* CuSn<sub>4</sub> (110) (space group Ccce), thickness t = 8.3 Å: r2SCAN meta-GGA work function Φ 4.21 eV
* ordered NiGe<sub>0.5</sub>Si<sub>0.5</sub> (010) (space group P2<sub>1</sub>/m), thickness t = 6.7 Å: DFT (PBEsol) electronic density of states near the Fermi level (within about 0.2 eV) 0.424 states/eV per atom
* Th2Ga (space group I4/mcm), Si substituting for Ga, 1 in 8: r2SCAN meta-GGA electronic density of states near the Fermi level (within about 0.4 eV) 0.965 states/eV per atom
* TaAsP (space group Cm): DFT (PBEsol) electronic density of states near the Fermi level (within about 0.4 eV) 0.119 states/eV per atom
* marcasite FeS<sub>2</sub>, Cu<sub>i</sub><sup>0</sup>, 24 atoms per supercell: r2SCAN meta-GGA maximum host-atom displacement Δr<sub>max</sub> 0.240 Å
* ThFe<sub>2</sub>CSi (space group Cmcm): DFT (PBEsol) electronic density of states near the Fermi level (within about 0.2 eV) 0.610 states/eV per atom
* MoReS4 (space group C2/m), sheet, 2 layers: optB88-vdW calculated VBM–CBM gap 0.00 eV
* Pb<sub>5</sub>Zr<sub>3</sub>Ti<sub>2</sub>O<sub>15</sub> (space group Cm), Ga<sub>Pb</sub> (site 3 of 5), 1-in-5 replacement: DFT (PBEsol) unit-cell edge length a 17.23 Å, b 5.715 Å, c 7.150 Å, average distance from the dopant site to its 3 nearest neighbors 1.975 Å, relative change in volume per atom -0.563 %